{"formula": "the gas-phase dissociative ionization e⁻ + Mg(iPr-amd) → Mg + iPr-amd⁺ (rearranged) + 2 e⁻", "case": "iPr-amd: N,N'-diisopropylacetamidinato", "xc": "PBE0-D3(BJ)//ωB97X-D3(BJ)", "remark": "not checked against measurements", "thermodynamic energy threshold E_thr at 0 K [eV]": 8.11}